Calculated properties

hydroxylated monoclinic ZrO2(001), with 7.5 bridging OH per nm², etch step *Zr + *OH + HF(g) + NH3(g) → *Zr-F + H2O(g) + NH3(g) (HF turning OH into H2O, with NH3 as the proton's relay), 1.07 nm² cell; HSE06-D3(BJ)//r2SCAN+rVV10 (remark: not checked against measurements; a better way to the gas may need less; the product is barely a minimum); desorption energy E_des of both gas-phase products: 1.84 eV